Calculated properties

Q: What does detailed balance with unit sticking on RPBE//rev-vdW-DF2 give for MoCl₅ on tetragonal MoSi₂(112) with Si termination (remark: the same calculation in rev-vdW-DF2 missed its lab check on binding energies; some starts fell apart, so it may be short-lived)?
A: The log₁₀ of the desorption rate coefficient in s⁻¹ at 200 °C is -1.1, the log₁₀ of the desorption rate coefficient in s⁻¹ at 300 °C is 2.3 and the log₁₀ of the desorption rate coefficient in s⁻¹ at 400 °C is 4.6.

Task: estimate the detailed balance with unit sticking on RPBE//rev-vdW-DF2 result for C₆H₆* on the Mo/N-terminated β-Mo₂N(001) surface (remark: the same calculation in rev-vdW-DF2 missed its lab check on binding energies).
Answer: log₁₀ of the desorption rate coefficient in s⁻¹ at 200 °C 7.5, log₁₀ of the desorption rate coefficient in s⁻¹ at 300 °C 9.2 and log₁₀ of the desorption rate coefficient in s⁻¹ at 400 °C 10.3

Task: estimate the detailed balance with unit sticking on RPBE//rev-vdW-DF2 result for SiO on MnP-type RhSi(011), Si-terminated, in the b < a < c axis setting (remark: the same calculation in rev-vdW-DF2 missed its lab check on binding energies).
Answer: log₁₀ of the desorption rate coefficient in s⁻¹ at 200 °C -8.3, log₁₀ of the desorption rate coefficient in s⁻¹ at 300 °C -4.0 and log₁₀ of the desorption rate coefficient in s⁻¹ at 400 °C -1.0

Q: What does detailed balance with unit sticking on rev-vdW-DF2 give for Al(CH3)2Cp adsorbed on Al/Co-terminated CoAl(110) (remark: this method missed its lab check on binding energies; some starts fell apart, so it may be short-lived)?
A: The log₁₀ of the desorption rate coefficient in s⁻¹ at 200 °C is -0.1, the log₁₀ of the desorption rate coefficient in s⁻¹ at 300 °C is 3.5 and the log₁₀ of the desorption rate coefficient in s⁻¹ at 400 °C is 6.0.

Task: estimate the detailed balance with unit sticking on r²SCAN+rVV10//rev-vdW-DF2 result for Al(CH₃CH(CH₂)CH₃)Cl₂ fragment on the aluminum-terminated Al₃Ta(110) surface (remark: the same calculation in rev-vdW-DF2 missed its lab check on binding energies).
Answer: log₁₀ of the desorption rate coefficient in s⁻¹ at 200 °C -5.4, log₁₀ of the desorption rate coefficient in s⁻¹ at 300 °C -1.3 and log₁₀ of the desorption rate coefficient in s⁻¹ at 400 °C 1.5

Task: estimate the detailed balance with unit sticking on r²SCAN+rVV10//rev-vdW-DF2 result for surface-bound CH₃ on aluminum-terminated RuAl(100) (remark: the same calculation in rev-vdW-DF2 missed its lab check on binding energies).
Answer: log₁₀ of the desorption rate coefficient in s⁻¹ at 200 °C -5.9, log₁₀ of the desorption rate coefficient in s⁻¹ at 300 °C -2.2 and log₁₀ of the desorption rate coefficient in s⁻¹ at 400 °C 0.3

Task: estimate the detailed balance with unit sticking on rev-vdW-DF2 result for HCN* on Al/Rh-terminated RhAl(110) (remark: this method missed its lab check on binding energies).
Answer: log₁₀ of the desorption rate coefficient in s⁻¹ at 200 °C 3.0, log₁₀ of the desorption rate coefficient in s⁻¹ at 300 °C 5.4 and log₁₀ of the desorption rate coefficient in s⁻¹ at 400 °C 7.0

Task: estimate the detailed balance with unit sticking on r²SCAN+rVV10//rev-vdW-DF2 result for Al(CH₃CH(CH₂)CH₃)2(Me-amd)* on Al–Ni-terminated NiAl(110) (Me-amd: N,N'-dimethylacetamidinate) (remark: the same calculation in rev-vdW-DF2 missed its lab check on binding energies).
Answer: log₁₀ of the desorption rate coefficient in s⁻¹ at 200 °C 4.0, log₁₀ of the desorption rate coefficient in s⁻¹ at 300 °C 7.0 and log₁₀ of the desorption rate coefficient in s⁻¹ at 400 °C 9.0

Q: What does detailed balance with unit sticking on r²SCAN+rVV10//rev-vdW-DF2 give for surface-bound SiBr₂I₂ on silicon-terminated Mo₃Si(110) (remark: the same calculation in rev-vdW-DF2 missed its lab check on binding energies)?
A: The log₁₀ of the desorption rate coefficient in s⁻¹ at 200 °C is -5.5, the log₁₀ of the desorption rate coefficient in s⁻¹ at 300 °C is -1.5 and the log₁₀ of the desorption rate coefficient in s⁻¹ at 400 °C is 1.2.

Task: estimate the detailed balance with unit sticking on optB88-vdW//rev-vdW-DF2 result for CH3CHNCH3 adsorbed on Ni/Si-terminated NiSi(111) (remark: the same calculation in rev-vdW-DF2 missed its lab check on binding energies).
Answer: log₁₀ of the desorption rate coefficient in s⁻¹ at 200 °C -4.2, log₁₀ of the desorption rate coefficient in s⁻¹ at 300 °C -0.3 and log₁₀ of the desorption rate coefficient in s⁻¹ at 400 °C 2.5

Task: estimate the detailed balance with unit sticking on optB88-vdW//rev-vdW-DF2 result for C₆H₆ adspecies on the Si termination of C54 TiSi₂(111) (remark: the same calculation in rev-vdW-DF2 missed its lab check on binding energies).
Answer: log₁₀ of the desorption rate coefficient in s⁻¹ at 200 °C 9.6, log₁₀ of the desorption rate coefficient in s⁻¹ at 300 °C 10.5 and log₁₀ of the desorption rate coefficient in s⁻¹ at 400 °C 11.1

Task: estimate the detailed balance with unit sticking on rev-vdW-DF2 result for the Si(CH₃)₃(OC(CF₃)(CHC(CF₃)(O)))/Cu(111) adsorption system (remark: this method missed its lab check on binding energies).
Answer: log₁₀ of the desorption rate coefficient in s⁻¹ at 200 °C 11.4, log₁₀ of the desorption rate coefficient in s⁻¹ at 300 °C 12.8 and log₁₀ of the desorption rate coefficient in s⁻¹ at 400 °C 13.8

Q: What does detailed balance with unit sticking on rev-vdW-DF2 give for BH₂F on Rh(211) (remark: this method missed its lab check on binding energies; some starts fell apart, so it may be short-lived)?
A: The log₁₀ of the desorption rate coefficient in s⁻¹ at 200 °C is -6.0, the log₁₀ of the desorption rate coefficient in s⁻¹ at 300 °C is -2.1 and the log₁₀ of the desorption rate coefficient in s⁻¹ at 400 °C is 0.6.

Task: estimate the detailed balance with unit sticking on rev-vdW-DF2 result for CH₃NH₂ on Ru(101̄5) (remark: this method missed its lab check on binding energies).
Answer: log₁₀ of the desorption rate coefficient in s⁻¹ at 200 °C 0.6, log₁₀ of the desorption rate coefficient in s⁻¹ at 300 °C 3.3 and log₁₀ of the desorption rate coefficient in s⁻¹ at 400 °C 5.1

Q: What does detailed balance with unit sticking on r²SCAN+rVV10//rev-vdW-DF2 give for CH₃F on Ir(211) (remark: the same calculation in rev-vdW-DF2 missed its lab check on binding energies)?
A: The log₁₀ of the desorption rate coefficient in s⁻¹ at 200 °C is 9.8, the log₁₀ of the desorption rate coefficient in s⁻¹ at 300 °C is 10.6 and the log₁₀ of the desorption rate coefficient in s⁻¹ at 400 °C is 11.0.

Q: What does detailed balance with unit sticking on RPBE//rev-vdW-DF2 give for AlBr on Mo(111) (remark: the same calculation in rev-vdW-DF2 missed its lab check on binding energies; some starts fell apart, so it may be short-lived)?
A: The log₁₀ of the desorption rate coefficient in s⁻¹ at 200 °C is -16.6, the log₁₀ of the desorption rate coefficient in s⁻¹ at 300 °C is -10.9 and the log₁₀ of the desorption rate coefficient in s⁻¹ at 400 °C is -7.0.

Task: estimate the detailed balance with unit sticking on rev-vdW-DF2 result for cyclo[CH2CH2CH2CH2CHCH] adsorbed on Al-terminated γ-TiAl(110) (remark: this method missed its lab check on binding energies).
Answer: log₁₀ of the desorption rate coefficient in s⁻¹ at 200 °C 10.4, log₁₀ of the desorption rate coefficient in s⁻¹ at 300 °C 11.3 and log₁₀ of the desorption rate coefficient in s⁻¹ at 400 °C 11.9

Q: What does detailed balance with unit sticking on r²SCAN+rVV10//rev-vdW-DF2 give for the cyclo[CH₂CH₂CH₂CH₂CH₂CH₂CHCH] ring on Al-terminated CuAl₂(001) (θ phase) (remark: the same calculation in rev-vdW-DF2 missed its lab check on binding energies)?
A: The log₁₀ of the desorption rate coefficient in s⁻¹ at 200 °C is 3.8, the log₁₀ of the desorption rate coefficient in s⁻¹ at 300 °C is 6.3 and the log₁₀ of the desorption rate coefficient in s⁻¹ at 400 °C is 8.0.

Task: estimate the detailed balance with unit sticking on RPBE//rev-vdW-DF2 result for Al(C₂H₅)I₂* on Al/Sc-terminated Al₃Sc(111) (remark: the same calculation in rev-vdW-DF2 missed its lab check on binding energies; some starts fell apart, so it may be short-lived).
Answer: log₁₀ of the desorption rate coefficient in s⁻¹ at 200 °C 6.8, log₁₀ of the desorption rate coefficient in s⁻¹ at 300 °C 8.7 and log₁₀ of the desorption rate coefficient in s⁻¹ at 400 °C 10.0

Q: What does detailed balance with unit sticking on rev-vdW-DF2 give for surface-bound CH₃CHCH₂ on silicon-terminated CoSi₂(111) (remark: this method missed its lab check on binding energies)?
A: The log₁₀ of the desorption rate coefficient in s⁻¹ at 200 °C is 11.3, the log₁₀ of the desorption rate coefficient in s⁻¹ at 300 °C is 12.4 and the log₁₀ of the desorption rate coefficient in s⁻¹ at 400 °C is 13.1.

Q: What does detailed balance with unit sticking on RPBE//rev-vdW-DF2 give for Al(CH₃)₂F* on Al/Ir-terminated IrAl(110) (remark: the same calculation in rev-vdW-DF2 missed its lab check on binding energies)?
A: The log₁₀ of the desorption rate coefficient in s⁻¹ at 200 °C is 7.9, the log₁₀ of the desorption rate coefficient in s⁻¹ at 300 °C is 9.8 and the log₁₀ of the desorption rate coefficient in s⁻¹ at 400 °C is 11.0.

Task: estimate the detailed balance with unit sticking on optB88-vdW//rev-vdW-DF2 result for SiH₄ on tetragonal WSi₂(112) with Si termination (remark: the same calculation in rev-vdW-DF2 missed its lab check on binding energies).
Answer: log₁₀ of the desorption rate coefficient in s⁻¹ at 200 °C 11.0, log₁₀ of the desorption rate coefficient in s⁻¹ at 300 °C 11.3 and log₁₀ of the desorption rate coefficient in s⁻¹ at 400 °C 11.5

Task: estimate the detailed balance with unit sticking on optB88-vdW//rev-vdW-DF2 result for EtCpH adsorbed on Ni-terminated δ-Ni2Si(100) (axes b < a < c) (EtCpH: 1-ethylcyclopentadiene) (remark: the same calculation in rev-vdW-DF2 missed its lab check on binding energies).
Answer: log₁₀ of the desorption rate coefficient in s⁻¹ at 200 °C -4.0, log₁₀ of the desorption rate coefficient in s⁻¹ at 300 °C -0.1 and log₁₀ of the desorption rate coefficient in s⁻¹ at 400 °C 2.7

Q: What does detailed balance with unit sticking on RPBE//rev-vdW-DF2 give for WO₂Cl on W(110) (remark: the same calculation in rev-vdW-DF2 missed its lab check on binding energies)?
A: The log₁₀ of the desorption rate coefficient in s⁻¹ at 200 °C is -22.5, the log₁₀ of the desorption rate coefficient in s⁻¹ at 300 °C is -15.4 and the log₁₀ of the desorption rate coefficient in s⁻¹ at 400 °C is -10.4.

Q: What does detailed balance with unit sticking on optB88-vdW//rev-vdW-DF2 give for N₂* on Si-terminated IrSi(011) (setting with b < a < c) (remark: the same calculation in rev-vdW-DF2 missed its lab check on binding energies)?
A: The log₁₀ of the desorption rate coefficient in s⁻¹ at 200 °C is 11.9, the log₁₀ of the desorption rate coefficient in s⁻¹ at 300 °C is 12.0 and the log₁₀ of the desorption rate coefficient in s⁻¹ at 400 °C is 12.0.

Task: estimate the detailed balance with unit sticking on optB88-vdW//rev-vdW-DF2 result for the Si-terminated HfSi(210) slab with HfBr₄ adsorbed (bulk axes b < c < a) (remark: the same calculation in rev-vdW-DF2 missed its lab check on binding energies).
Answer: log₁₀ of the desorption rate coefficient in s⁻¹ at 200 °C -11.3, log₁₀ of the desorption rate coefficient in s⁻¹ at 300 °C -6.3 and log₁₀ of the desorption rate coefficient in s⁻¹ at 400 °C -2.8

Q: What does detailed balance with unit sticking on rev-vdW-DF2 give for SiH3Br adsorbed on Si-terminated TaSi2(10-12) (remark: this method missed its lab check on binding energies)?
A: The log₁₀ of the desorption rate coefficient in s⁻¹ at 200 °C is 12.0, the log₁₀ of the desorption rate coefficient in s⁻¹ at 300 °C is 12.5 and the log₁₀ of the desorption rate coefficient in s⁻¹ at 400 °C is 12.8.

Task: estimate the detailed balance with unit sticking on r²SCAN+rVV10//rev-vdW-DF2 result for CH₃NCH₂ adsorbed on the (010) surface of ScSi with mixed Sc/Si termination (lattice parameters c < a < b) (remark: the same calculation in rev-vdW-DF2 missed its lab check on binding energies; the program warned about an electronic state).
Answer: log₁₀ of the desorption rate coefficient in s⁻¹ at 200 °C -2.7, log₁₀ of the desorption rate coefficient in s⁻¹ at 300 °C 0.7 and log₁₀ of the desorption rate coefficient in s⁻¹ at 400 °C 3.0

Task: estimate the detailed balance with unit sticking on r²SCAN+rVV10//rev-vdW-DF2 result for PtCl₂(CO)₂* on Si-terminated PtSi(011) (setting with b < a < c) (remark: the same calculation in rev-vdW-DF2 missed its lab check on binding energies; a pose with a barely broken bond is lower; some starts fell apart, so it may be short-lived).
Answer: log₁₀ of the desorption rate coefficient in s⁻¹ at 200 °C -4.4, log₁₀ of the desorption rate coefficient in s⁻¹ at 300 °C -0.7 and log₁₀ of the desorption rate coefficient in s⁻¹ at 400 °C 1.8

Q: What does detailed balance with unit sticking on r²SCAN+rVV10//rev-vdW-DF2 give for the Si-terminated TiSi(210) slab with CH₃Br adsorbed (bulk axes b < c < a) (remark: the same calculation in rev-vdW-DF2 missed its lab check on binding energies)?
A: The log₁₀ of the desorption rate coefficient in s⁻¹ at 200 °C is 6.9, the log₁₀ of the desorption rate coefficient in s⁻¹ at 300 °C is 8.3 and the log₁₀ of the desorption rate coefficient in s⁻¹ at 400 °C is 9.2.

Q: What does detailed balance with unit sticking on r²SCAN+rVV10//rev-vdW-DF2 give for CH₃CHCH₂ on Ni(111) (remark: the same calculation in rev-vdW-DF2 missed its lab check on binding energies)?
A: The log₁₀ of the desorption rate coefficient in s⁻¹ at 200 °C is 3.6, the log₁₀ of the desorption rate coefficient in s⁻¹ at 300 °C is 6.0 and the log₁₀ of the desorption rate coefficient in s⁻¹ at 400 °C is 7.6.

Task: estimate the detailed balance with unit sticking on optB88-vdW//rev-vdW-DF2 result for SiClI3 adsorbed on Si-terminated NiSi2(111) (remark: the same calculation in rev-vdW-DF2 missed its lab check on binding energies).
Answer: log₁₀ of the desorption rate coefficient in s⁻¹ at 200 °C 9.1, log₁₀ of the desorption rate coefficient in s⁻¹ at 300 °C 10.4 and log₁₀ of the desorption rate coefficient in s⁻¹ at 400 °C 11.4